First-principles data

Mg–Ti pair (neutral atoms, isolated), lowest electronic state found, the interaction energy over the bare nuclei's repulsion by scalar-relativistic r2SCAN (remark: not checked against measurements) => V(r)/[Z₁Z₂e²/(4πε₀r)] at a separation of 0.45 Å 0.0965, V(r)/[Z₁Z₂e²/(4πε₀r)] at a separation of 0.5 Å 0.0784, V(r)/[Z₁Z₂e²/(4πε₀r)] at a separation of 0.6 Å 0.0542, V(r)/[Z₁Z₂e²/(4πε₀r)] at a separation of 0.7 Å 0.0400
Cr–Pd pair (neutral atoms, isolated), lowest electronic state found, the interaction energy over the bare nuclei's repulsion by scalar-relativistic r2SCAN (remark: not checked against measurements) => V(r)/[Z₁Z₂e²/(4πε₀r)] at a separation of 0.6 Å 0.0378, V(r)/[Z₁Z₂e²/(4πε₀r)] at a separation of 0.7 Å 0.0242, V(r)/[Z₁Z₂e²/(4πε₀r)] at a separation of 0.8 Å 0.0158, V(r)/[Z₁Z₂e²/(4πε₀r)] at a separation of 0.9 Å 0.0106, V(r)/[Z₁Z₂e²/(4πε₀r)] at a separation of 1 Å 0.00720, V(r)/[Z₁Z₂e²/(4πε₀r)] at a separation of 1.1 Å 0.00490
Br–Tc pair (neutral atoms, isolated), lowest electronic state found, the interaction energy over the bare nuclei's repulsion by scalar-relativistic r2SCAN (remark: not checked against measurements; r2SCAN's free Tc atom has a configuration that isn't the lowest in CCSD(T)) => V(r)/[Z₁Z₂e²/(4πε₀r)] at a separation of 1.6 Å 0.000760, V(r)/[Z₁Z₂e²/(4πε₀r)] at a separation of 1.8 Å 0.000143, V(r)/[Z₁Z₂e²/(4πε₀r)] at a separation of 2 Å -0.000170, V(r)/[Z₁Z₂e²/(4πε₀r)] at a separation of 2.2 Å -0.000314
V–Hf pair (neutral atoms, isolated), lowest electronic state found, the interaction energy over the bare nuclei's repulsion by scalar-relativistic r2SCAN (remark: not checked against measurements) => V(r)/[Z₁Z₂e²/(4πε₀r)] at a separation of 0.7 Å 0.0185, V(r)/[Z₁Z₂e²/(4πε₀r)] at a separation of 0.8 Å 0.0120, V(r)/[Z₁Z₂e²/(4πε₀r)] at a separation of 0.9 Å 0.00782
He–Bi pair (neutral atoms, isolated), lowest electronic state found, the interaction energy over the bare nuclei's repulsion by scalar-relativistic r2SCAN (remark: not checked against measurements) => V(r)/[Z₁Z₂e²/(4πε₀r)] at a separation of 0.1 Å 0.420, V(r)/[Z₁Z₂e²/(4πε₀r)] at a separation of 0.125 Å 0.357, V(r)/[Z₁Z₂e²/(4πε₀r)] at a separation of 0.15 Å 0.305, V(r)/[Z₁Z₂e²/(4πε₀r)] at a separation of 0.2 Å 0.227, V(r)/[Z₁Z₂e²/(4πε₀r)] at a separation of 0.25 Å 0.176, V(r)/[Z₁Z₂e²/(4πε₀r)] at a separation of 0.3 Å 0.141
Be–Ge pair (neutral atoms, isolated), lowest electronic state found, the interaction energy over the bare nuclei's repulsion by scalar-relativistic r2SCAN (remark: not checked against measurements) => V(r)/[Z₁Z₂e²/(4πε₀r)] at a separation of 0.1 Å 0.488, V(r)/[Z₁Z₂e²/(4πε₀r)] at a separation of 0.125 Å 0.424, V(r)/[Z₁Z₂e²/(4πε₀r)] at a separation of 0.15 Å 0.369, V(r)/[Z₁Z₂e²/(4πε₀r)] at a separation of 0.2 Å 0.279, V(r)/[Z₁Z₂e²/(4πε₀r)] at a separation of 0.25 Å 0.215, V(r)/[Z₁Z₂e²/(4πε₀r)] at a separation of 0.3 Å 0.171
an isolated pair of neutral Se and In atoms, lowest electronic state found, the interaction energy over the bare nuclei's repulsion by scalar-relativistic r2SCAN (remark: not checked against measurements) => V(r)/[Z₁Z₂e²/(4πε₀r)] at a separation of 0.3 Å 0.125, V(r)/[Z₁Z₂e²/(4πε₀r)] at a separation of 0.35 Å 0.0989, V(r)/[Z₁Z₂e²/(4πε₀r)] at a separation of 0.45 Å 0.0635, V(r)/[Z₁Z₂e²/(4πε₀r)] at a separation of 0.5 Å 0.0506, V(r)/[Z₁Z₂e²/(4πε₀r)] at a separation of 0.6 Å 0.0339, V(r)/[Z₁Z₂e²/(4πε₀r)] at a separation of 0.7 Å 0.0237
pair of neutral Ge atoms in vacuum, lowest electronic state found, the interaction energy over the bare nuclei's repulsion by scalar-relativistic r2SCAN (remark: not checked against measurements) => V(r)/[Z₁Z₂e²/(4πε₀r)] at a separation of 2 Å -0.000314
Co–As pair (neutral atoms, isolated), lowest electronic state found, the interaction energy over the bare nuclei's repulsion by scalar-relativistic r2SCAN (remark: not checked against measurements; r2SCAN's free Co atom has a configuration that isn't the lowest in CCSD(T)) => V(r)/[Z₁Z₂e²/(4πε₀r)] at a separation of 1.5 Å 0.000735, V(r)/[Z₁Z₂e²/(4πε₀r)] at a separation of 1.6 Å 0.000342, V(r)/[Z₁Z₂e²/(4πε₀r)] at a separation of 1.8 Å -0.000136, V(r)/[Z₁Z₂e²/(4πε₀r)] at a separation of 2 Å -0.000342
Al–V pair (neutral atoms, isolated), lowest electronic state found, the interaction energy over the bare nuclei's repulsion by scalar-relativistic r2SCAN (remark: not checked against measurements) => V(r)/[Z₁Z₂e²/(4πε₀r)] at a separation of 0.15 Å 0.362, V(r)/[Z₁Z₂e²/(4πε₀r)] at a separation of 0.2 Å 0.276, V(r)/[Z₁Z₂e²/(4πε₀r)] at a separation of 0.25 Å 0.218, V(r)/[Z₁Z₂e²/(4πε₀r)] at a separation of 0.3 Å 0.179, V(r)/[Z₁Z₂e²/(4πε₀r)] at a separation of 0.35 Å 0.143, V(r)/[Z₁Z₂e²/(4πε₀r)] at a separation of 0.4 Å 0.114
Br–Au pair (neutral atoms, isolated), lowest electronic state found, the interaction energy over the bare nuclei's repulsion by scalar-relativistic r2SCAN (remark: not checked against measurements) => V(r)/[Z₁Z₂e²/(4πε₀r)] at a separation of 0.8 Å 0.0120, V(r)/[Z₁Z₂e²/(4πε₀r)] at a separation of 0.9 Å 0.00830, V(r)/[Z₁Z₂e²/(4πε₀r)] at a separation of 1 Å 0.00567, V(r)/[Z₁Z₂e²/(4πε₀r)] at a separation of 1.1 Å 0.00387, V(r)/[Z₁Z₂e²/(4πε₀r)] at a separation of 1.2 Å 0.00264, V(r)/[Z₁Z₂e²/(4πε₀r)] at a separation of 1.3 Å 0.00178
He–Rh pair (neutral atoms, isolated), lowest electronic state found, the interaction energy over the bare nuclei's repulsion by scalar-relativistic r2SCAN (remark: not checked against measurements) => V(r)/[Z₁Z₂e²/(4πε₀r)] at a separation of 2.2 Å 0.000322, V(r)/[Z₁Z₂e²/(4πε₀r)] at a separation of 2.4 Å 0.000226, V(r)/[Z₁Z₂e²/(4πε₀r)] at a separation of 2.6 Å 0.000160, V(r)/[Z₁Z₂e²/(4πε₀r)] at a separation of 2.8 Å 0.000111
an isolated pair of neutral Ti and Sr atoms, lowest electronic state found, the interaction energy over the bare nuclei's repulsion by scalar-relativistic r2SCAN (remark: not checked against measurements; r2SCAN's free Ti atom has a configuration that isn't the lowest in CCSD(T)) => V(r)/[Z₁Z₂e²/(4πε₀r)] at a separation of 2.6 Å -6.64e-05
Li–F pair (neutral atoms, isolated), lowest electronic state found, the interaction energy over the bare nuclei's repulsion by scalar-relativistic r2SCAN (remark: not checked against measurements) => V(r)/[Z₁Z₂e²/(4πε₀r)] at a separation of 1.2 Å -0.0115
S–Ga pair (neutral atoms, isolated), lowest electronic state found, the interaction energy over the bare nuclei's repulsion by scalar-relativistic r2SCAN (remark: not checked against measurements) => V(r)/[Z₁Z₂e²/(4πε₀r)] at a separation of 1.1 Å 0.00696, V(r)/[Z₁Z₂e²/(4πε₀r)] at a separation of 1.2 Å 0.00476, V(r)/[Z₁Z₂e²/(4πε₀r)] at a separation of 1.3 Å 0.00305, V(r)/[Z₁Z₂e²/(4πε₀r)] at a separation of 1.4 Å 0.00175, V(r)/[Z₁Z₂e²/(4πε₀r)] at a separation of 1.5 Å 0.000785, V(r)/[Z₁Z₂e²/(4πε₀r)] at a separation of 1.6 Å 8.24e-05
an isolated pair of neutral Ar and Sr atoms, lowest electronic state found, the interaction energy over the bare nuclei's repulsion by scalar-relativistic r2SCAN (remark: not checked against measurements) => V(r)/[Z₁Z₂e²/(4πε₀r)] at a separation of 0.25 Å 0.191, V(r)/[Z₁Z₂e²/(4πε₀r)] at a separation of 0.3 Å 0.150, V(r)/[Z₁Z₂e²/(4πε₀r)] at a separation of 0.35 Å 0.122, V(r)/[Z₁Z₂e²/(4πε₀r)] at a separation of 0.4 Å 0.100, V(r)/[Z₁Z₂e²/(4πε₀r)] at a separation of 0.45 Å 0.0806, V(r)/[Z₁Z₂e²/(4πε₀r)] at a separation of 0.5 Å 0.0652
Co–La pair (neutral atoms, isolated), lowest electronic state found, the interaction energy over the bare nuclei's repulsion by scalar-relativistic r2SCAN (remark: not checked against measurements; r2SCAN's free Co atom has a configuration that isn't the lowest in CCSD(T); r2SCAN's free La atom has a configuration that isn't the lowest in CCSD(T)) => V(r)/[Z₁Z₂e²/(4πε₀r)] at a separation of 1.6 Å 4.49e-05, V(r)/[Z₁Z₂e²/(4πε₀r)] at a separation of 1.8 Å -0.000257, V(r)/[Z₁Z₂e²/(4πε₀r)] at a separation of 2 Å -0.000340
Mg–V pair (neutral atoms, isolated), lowest electronic state found, the interaction energy over the bare nuclei's repulsion by scalar-relativistic r2SCAN (remark: not checked against measurements) => V(r)/[Z₁Z₂e²/(4πε₀r)] at a separation of 0.15 Å 0.365, V(r)/[Z₁Z₂e²/(4πε₀r)] at a separation of 0.2 Å 0.278, V(r)/[Z₁Z₂e²/(4πε₀r)] at a separation of 0.25 Å 0.218, V(r)/[Z₁Z₂e²/(4πε₀r)] at a separation of 0.3 Å 0.178, V(r)/[Z₁Z₂e²/(4πε₀r)] at a separation of 0.35 Å 0.146, V(r)/[Z₁Z₂e²/(4πε₀r)] at a separation of 0.4 Å 0.116
Hf–Pt pair (neutral atoms, isolated), lowest electronic state found, the interaction energy over the bare nuclei's repulsion by scalar-relativistic r2SCAN (remark: not checked against measurements; lacks spin-orbit coupling, which matters here) => V(r)/[Z₁Z₂e²/(4πε₀r)] at a separation of 1.1 Å 0.00231, V(r)/[Z₁Z₂e²/(4πε₀r)] at a separation of 1.2 Å 0.00153, V(r)/[Z₁Z₂e²/(4πε₀r)] at a separation of 1.3 Å 0.000996, V(r)/[Z₁Z₂e²/(4πε₀r)] at a separation of 1.4 Å 0.000629, V(r)/[Z₁Z₂e²/(4πε₀r)] at a separation of 1.5 Å 0.000371, V(r)/[Z₁Z₂e²/(4πε₀r)] at a separation of 1.6 Å 0.000192
an isolated pair of neutral Mg and La atoms, lowest electronic state found, the interaction energy over the bare nuclei's repulsion by scalar-relativistic r2SCAN (remark: not checked against measurements) => V(r)/[Z₁Z₂e²/(4πε₀r)] at a separation of 0.6 Å 0.0443, V(r)/[Z₁Z₂e²/(4πε₀r)] at a separation of 0.7 Å 0.0313, V(r)/[Z₁Z₂e²/(4πε₀r)] at a separation of 0.8 Å 0.0220
N–Os pair (neutral atoms, isolated), lowest electronic state found, the interaction energy over the bare nuclei's repulsion by scalar-relativistic r2SCAN (remark: not checked against measurements; lacks spin-orbit coupling, which matters here) => V(r)/[Z₁Z₂e²/(4πε₀r)] at a separation of 1.4 Å -0.000669, V(r)/[Z₁Z₂e²/(4πε₀r)] at a separation of 1.5 Å -0.00105
K–W pair (neutral atoms, isolated), lowest electronic state found, the interaction energy over the bare nuclei's repulsion by scalar-relativistic r2SCAN (remark: not checked against measurements; lacks spin-orbit coupling, which matters here) => V(r)/[Z₁Z₂e²/(4πε₀r)] at a separation of 2.8 Å -9.38e-05
pair of neutral Br atoms in vacuum, lowest electronic state found, the interaction energy over the bare nuclei's repulsion by scalar-relativistic r2SCAN (remark: not checked against measurements) => V(r)/[Z₁Z₂e²/(4πε₀r)] at a separation of 1.3 Å 0.00320, V(r)/[Z₁Z₂e²/(4πε₀r)] at a separation of 1.4 Å 0.00217, V(r)/[Z₁Z₂e²/(4πε₀r)] at a separation of 1.5 Å 0.00142, V(r)/[Z₁Z₂e²/(4πε₀r)] at a separation of 1.6 Å 0.000863, V(r)/[Z₁Z₂e²/(4πε₀r)] at a separation of 1.8 Å 0.000183, V(r)/[Z₁Z₂e²/(4πε₀r)] at a separation of 2 Å -0.000144
Be–Zn pair (neutral atoms, isolated), lowest electronic state found, the interaction energy over the bare nuclei's repulsion by scalar-relativistic r2SCAN (remark: not checked against measurements) => V(r)/[Z₁Z₂e²/(4πε₀r)] at a separation of 0.8 Å 0.0255, V(r)/[Z₁Z₂e²/(4πε₀r)] at a separation of 0.9 Å 0.0185, V(r)/[Z₁Z₂e²/(4πε₀r)] at a separation of 1 Å 0.0139, V(r)/[Z₁Z₂e²/(4πε₀r)] at a separation of 1.1 Å 0.0107, V(r)/[Z₁Z₂e²/(4πε₀r)] at a separation of 1.2 Å 0.00816, V(r)/[Z₁Z₂e²/(4πε₀r)] at a separation of 1.3 Å 0.00621